{"formula": "diffusion of the pair of substitutional As and a vacancy on Si sites along the (114)[1-10] symmetric tilt grain boundary in C11b WSi2", "xc": "PBEsol", "remark": "not checked against measurements", "E_seg relative to the same defect in bulk WSi2 (negative = bound) [eV]": -2.17}
{"formula": "bare anatase TiO2(101)", "case": "etch step CF3I(g) → CF3 (on 1 O and 1 Ti) + I (on 1 Ti) (CF3I breaking its C-I bond), 1.16 nm² cell", "xc": "transition-state theory on rev-vdW-DF2//r2SCAN+rVV10", "remark": "not checked against measurements", "decadic logarithm of the barrier-crossing frequency per vacant site in s⁻¹ from the gas at 1 Torr and 25 °C": -26.4, "decadic logarithm of the barrier-crossing frequency per vacant site in s⁻¹ from the gas at 1 Torr and 250 °C": -14.4, "decadic logarithm of the barrier-crossing frequency per vacant site in s⁻¹ from the gas at 1 Torr and 600 °C": -7.8, "log10 of the rate constant in s⁻¹ for passage from the adsorbed state through the TS at 25 °C": -21.4, "log10 of the rate constant in s⁻¹ for passage from the adsorbed state through the TS at 250 °C": -6.6, "log10 of the rate constant in s⁻¹ for passage from the adsorbed state through the TS at 600 °C": 1.4}
{"formula": "(0001)-oriented AlN with three-quarters of a monolayer of fluorine atoms, referenced to the topmost aluminum layer", "case": "P atom (bonded to 3 H, and to Al of the surface) of intact adsorbed PH3, adsorbed at an areal density of 1.00/nm²", "xc": "HSE06 ΔSCF on r2SCAN+rVV10 geometries", "remark": "not checked against measurements; the slab has an unscreened polarization field; a bond of the surface opens", "P 2p3/2 core-level shift with respect to P bound to 3 H atoms in gaseous PH3 [eV]": 0.25}
{"formula": "gas-phase conversion of SiH2ClCH3 to SiH3Cl via protonolysis by H2 with release of CH4", "xc": "r2SCAN-D4//ωB97X-D3(BJ)", "H(products) − H(reactants) at 298 K [kJ mol⁻¹]": -2.9}
{"formula": "B3 aluminium arsenide", "case": "Al antisite on the As site, M_tot = 1 μ_B at q = -1, M_tot = 0 μ_B at q = -2", "xc": "HISS", "remark": "such values missed their lab check", "vertical emission energy for radiative electron capture at charge state -1 [eV]": 0.21, "vertical optical ionization energy, electron to the conduction band, initial charge state -2 [eV]": 0.83, "vertical emission energy for radiative capture of a hole by the defect in charge state -2 [eV]": 1.55, "Franck-Condon photoionization energy for hole release from charge -1 [eV]": 2.17}
{"formula": "CdF2(111)", "case": "reaction Cd* + TMEDA(g) → Cd(TMEDA)* (TMEDA = tetramethylethylenediamine) at a top Cd atom (originally bonded to 7 F), 1.50 nm² cell", "xc": "RPBE//r2SCAN+rVV10", "remark": "not checked against measurements", "ligand-uptake reaction energy [eV]": 0.39}
{"formula": "RhSi (rhodium monosilicide)", "sg": "Pnma", "case": "Pt solute, chemical potentials bounded by the elemental phases or spontaneous vacancy formation, competing compounds not considered", "xc": "PBEsol on r2SCAN geometries", "remark": "the same calculation in r2SCAN missed its lab check; this route is in doubt", "equilibrium Ea for Si-vacancy-assisted diffusion from the ground-state site, Rh-rich [eV]": 2.94, "equilibrium activation energy for diffusion by the Si vacancy mechanism, relative to its most stable site (Si-rich limit) [eV]": 8.25}
{"formula": "O diffusion along the Σ5 (210)[001] symmetric tilt grain boundary in fcc Ag", "xc": "PBEsol", "remark": "the same calculation in r2SCAN missed its lab check", "Q along [001] (formation + migration) [eV]": 0.25, "Q along [1-20] (formation + migration) [eV]": 0.33, "change in diffusion activation energy from bulk to boundary (direction of lowest activation energy) [eV]": -0.22, "activation enthalpy of s·δ·Dgb relative to volume diffusion, lowest-energy direction [eV]": -1.02}
{"formula": "CaMgSi2O6 in the amorphous state", "case": "reaction Mg-O + HF → Mg-F + H-O of one molecule with one Mg-O bond, one 1.92-Å bond chosen as typical, the Mg under attack bonded to 4 O, the departing O to 1 Si, 1 Mg and 1 Ca at 128° and 133° to that bond", "xc": "PBE0-D3(BJ) on r2SCAN+rVV10 geometries", "remark": "a learned potential made the glass", "theoretical Γ-point band gap of the cell before the molecule is introduced [eV]": 6.59}
{"formula": "reaction AlH(EtCp)* → Al(EtCp)* + H* on Al/Ru-terminated RuAl(110)", "xc": "RPBE//rev-vdW-DF2", "remark": "an adsorbate's ring lies on the surface, and has nearly left its metal; no saddle, as the path falls straight to the products; the top lies below the separated reactants or products", "energy barrier of the proposed pathway from the adsorbed reactant [eV]": -0.70}
{"formula": "TaB2 (tantalum diboride)", "sg": "P6/mmm", "case": "Hf diffusion via vacancies, on the Ta sublattice, in a pair with one Ta vacancy", "xc": "r2SCAN", "QTAIM (Bader) net atomic charge of Hf at the saddle point [e]": 1.59, "magnetic moment of Hf at the transition state [μB]": 0, "saddle-point relaxation volume [Å^3]": 4.5, "shortest Hf-B interatomic distance at the saddle point [angstrom]": 2.16, "shortest Hf-Ta interatomic distance at the saddle point [angstrom]": 2.78}
{"formula": "Al3Zr (zirconium trialuminide)", "sg": "I4/mmm", "case": "freestanding 0.94-nm-diameter nanowire oriented along the [100] direction, D023, Al12Zr4 per 16-atom repeat", "xc": "RPBE on rescaled r2SCAN geometries", "remark": "not checked against measurements", "per-atom excess energy E_exc vs. bulk (0 K) [eV per atom]": 0.808, "energy relative to bulk, normalised to the nominal surface area (T = 0 K) [J m-2]": 1.72}
{"formula": "amorphous In-Zn oxide (In:Zn = 1:2)", "case": "O atom (bonded to 2 In and 2 Zn; 3.92 Å from the defect) at an O vacancy holding one H (charge +1; as H on metal; the missing O was bonded to 2 In and 2 Zn; nearest metals Zn at 1.9 Å, In at 2.0 Å, Zn at 2.3 Å, In at 2.4 Å and Zn at 3.3 Å)", "xc": "LAK on r2SCAN geometries", "remark": "such values missed their lab check; a learned potential made the glass", "oxygen-17 quadrupolar coupling C_Q [MHz]": -1.31}
{"formula": "Ta4N5", "sg": "I4/m", "case": "interstitial F, under 1 bar each of HF and H2, if no compound forms", "xc": "RPBE on rescaled r2SCAN geometries", "remark": "not checked against measurements", "log₁₀ ceq (dissolved F atoms per host atom, T = 100 °C)": -51.3, "log₁₀ ceq (dissolved F atoms per host atom, T = 400 °C)": -30.6, "log₁₀ ceq (dissolved F atoms per host atom, T = 800 °C)": -20.9}
{"formula": "reaction Sc(Me-amd)3* → Sc(Me-amd)2* + Me-amd* on Al/Sc-terminated Al3Sc(111) precovered with 3.4 C2H5 per nm²", "case": "2.03 nm² cell, Me-amd: N,N'-dimethylacetamidinate", "xc": "harmonic transition-state theory on optB88-vdW//rev-vdW-DF2", "remark": "the same calculation in rev-vdW-DF2 missed its lab check on clean surfaces' barriers; the saddle has no imaginary mode on a rigid slab; may be too fast, as any rise to the separated fragments isn't counted", "log10 of the forward rate constant in s⁻¹ at 200 °C": 5.3, "log10 of the forward rate constant in s⁻¹ at 300 °C": 6.3, "log10 of the forward rate constant in s⁻¹ at 400 °C": 7.1, "log10 of the reactive sticking probability at 300 °C, assuming no blocking by the layer": -1.5}
{"formula": "rhombohedral (R3m) InGaZnO4 in which 6.25% of the Zn is replaced by Sc ([Sc] = 7.7×10²⁰ cm⁻³)", "case": "Ga and Zn on separate crystal planes, periodically arranged neutral dopants, cell fixed to the undoped r2SCAN one, spin-orbit interaction omitted", "xc": "LAK on r2SCAN geometries", "remark": "not checked against measurements", "doping-induced valence band edge shift (aligned at the host cores) [eV]": -0.072, "spectral weight retained by the valence band edge [%]": 86, "scandium character of the valence band edge [%]": 0.3, "shift of the conduction band minimum on doping, referenced to the host atomic cores [eV]": 0.012, "spectral weight retained by the conduction band edge [%]": 99, "Sc character of the CBM [%]": 0.4}